Simulation summary

Crystal; Space group; Case; Theory; Remark; Result
gas-phase dissociative ionization e⁻ + In(CH2tBu)Cl2 → In(CH2tBu)Cl + Cl⁺ + 2 e⁻; -; -; ωB97M-V//ωB97X-D3(BJ); not checked against measurements; minimum energy thermochemically required for the reaction at 0 K 16.98 eV
Li₂BaSi; Pmmn; r2SCAN-optimized geometry with lattice parameters a < c < b; r²SCAN; its Fermi surface is small, so slight doping could change this greatly; G/A (ballistic) across (111) 0.0383 ×10¹⁵ S/m²